Calculated properties

formula, symmetry, system, theory, remark, result
the reaction Ru(CO)4* → Ru(CO)3* + CO* on Al-terminated RuAl(100) precovered with 7.4 CO per nm², -, 1.07 nm² cell, RPBE//rev-vdW-DF2, an adsorbed state may be short-lived, activation barrier from the adsorbed reactant 0.19 eV
Cl diffusion along the coincidence interface of Rh(111) with TiN(001), -, "coincidence-site match of 16:11 surface cells, θ = 4.3°, TiN strain 2.4%, -0.8%", r²SCAN, this method missed its lab check; an idealized interface, segregation energy from its most stable site in bulk Rh (negative if bound) -1.68 eV
(101) surface of α-cristobalite SiO2 with 4.9 Q³ silanols per nm², -, "reaction O-Ga(NMe2)2* + NH3 → O-Ga(NH2)(NMe2)* + HNMe2 (co-reactant's ligand exchange; following O-H* + Ga(NMe2)3 → O-Ga(NMe2)2* + HNMe2; the grafted Ga is bonded to one O and one OH of the surface), slab area 1.63 nm² per cell", rev-vdW-DF2//r2SCAN+rVV10, "r2SCAN+rVV10 missed its lab check on barriers; a barrierless path may exist; a higher saddle may lie on the way; the path ends above the lowest product, and the step's own rise may be far lower; the saddle covers only a later part of the step", "overall barrier (largest rise from any state to a later one, desorption included) 1.34 eV"
hydroxylated rutile SnO2(110) with 4.7 terminal OH and 4.7 bridging OH per nm², -, "reaction O-H* + Ga(NMe2)3 → O-Ga(NMe2)2* + HNMe2 (first ligand exchange), periodic surface cell, 1.29 nm²", rev-vdW-DF2//r2SCAN+rVV10, not checked against measurements; sensitive to the slab's thickness, "reaction energy (from the separated reactants to the separated products) -0.53 eV; reaction energy (from the separated reactants to the adsorbed products, before desorption) -2.13 eV; desorption energy of the gaseous product 1.60 eV"
ferroelectric Pca2_1 HfO2(001) film sandwiched between Ti-terminated TiN(111) electrodes under short-circuit conditions, -, "8 cation planes thick, rock-salt TiN strained to fit the film, abrupt single-domain model, polarization counted from cubic fluorite, with 1/2 F added for each outermost cation at its top interface, polarized away from the top interface", PBEsol on r2SCAN+rVV10 geometries, the same calculation in HSE06 missed its lab check, electron barrier (interface that the polarization points away from) 1.12 eV; electron barrier (interface that the polarization points toward) 1.10 eV; hole barrier (interface that the polarization points away from) 3.26 eV; hole barrier (interface that the polarization points toward) 3.29 eV
HF-mediated Ge–Se bond scission in the GeSe model cluster GeH2(OH)-SeGeH3 in water, -, "1 M etchant, 3 more waters treated explicitly, associative channel", PBE0-D3(BJ)/SMD//B3LYP-D4, this method missed its lab check, "Gibbs energy barrier at 25 °C (largest rise from the reactants or any minimum reached first) 63.9 kJ/mol; log10 of the Eyring rate per bond in s⁻¹ (25 °C, 1 mol/L of etchant) 1.6"
monoclinic hafnium dioxide, P2_1/c, "nearest-neighbor La_Hf–F_O pair, charge -1, spin 1/2, on the O site with 3 Hf at a mean 2.08 Å, about C1 symmetry, nucleus: O with 4 Hf at 2.12 to 2.29 Å, 2.12 Å from the atom with the most spin", PBEsol on HSE06 geometries, this charge is never the stable one, isotropic ¹⁷O hyperfine coupling a -1.04 MHz; axial ¹⁷O hyperfine coupling b (A∥ = a + 2b) -6.18 MHz; quadrupole coupling eQVzz/h of ¹⁷O 0.27 MHz; net spin on the atom (in its Voronoi cell) 0.078 electrons
borophosphosilicate glass with three B and two P to 14 Si (modelled as Si28B6P4O75), -, "reaction P=O + H2 → P(H)-OH of one molecule with one P=O bond, mean over 3 typical bonds", rev-vdW-DF2 on r2SCAN+rVV10 geometries, "barely checked against measurements; the glass is a bond-switching model; probably about 0.2 eV too low, to judge by coupled cluster on molecules", transition-state energy (relative to the free gas and the empty glass) 2.11 eV; activation barrier (from the molecule's lowest state beside the bond) 2.05 eV
Ni at a Sc site of the [1-10] Σ3 (112) symmetric tilt grain boundary in ordered L1_2 Al3Sc, -, one impurity atom per 1.64 nm², GGA-PBEsol, not checked against measurements; the cut leaves faces that lie above the crystal's plain ones, Rice-Wang change in the work of separation per solute atom (negative if embrittling) (solute left where the cleavage finds it) -0.39 eV
bare Ta(110), -, "In atom (in CH3In; bonded to C, and to 3 Ta of the surface) of reacted InMe3 (split into CH3In (on Ta) and 2 × CH3 (on Ta)), coverage 0.81 per nm²", r2SCAN ΔSCF on r2SCAN+rVV10 geometries, "its lab check passed, but had no case like this; its calibration, in a metal, may not carry over; other products may be lower", "core-level In 3d5/2 binding energy (from the Fermi level, calibrated to one measured line) 443.69 eV"
(2×1)-reconstructed Si0.5Ge0.5(100) surface with each dimer atom terminated by one hydrogen atom, -, "etch step (*Ge)2(*SiH)Ge• + CH3F(g) → (*Ge)2(*SiH)GeF + CH3(g) (the dangling bond taking F from CH3F), supercell cross-section 1.22 nm²", r2SCAN+rVV10, "its k-points omit Γ, so the gap may be too wide; one random arrangement of the alloy", "lowest unoccupied level of the slab (after the step, with any gaseous product gone, relative to vacuum) -3.73 eV"
a-InGaO (In:Ga = 1:5), -, "O atom (bonded to 3 Ga; 2.77 Å from the defect) (the higher in coupling of 2 such) at an O vacancy with one H 2.9 Å away (charge -1; as H on metal; the missing O was bonded to 4 Ga; the metals nearest to the vacant site are Ga at 1.4 Å, Ga at 1.5 Å, Ga at 2.4 Å, Ga at 3.5 Å and Ga at 3.8 Å)", HSE06 on r2SCAN geometries, "such values missed their lab check; a learned potential made the glass; metals trap two of the electrons, and in HSE06 such forms are almost never as stable as charge +1", quadrupole coupling C_Q of ¹⁷O 6.81 MHz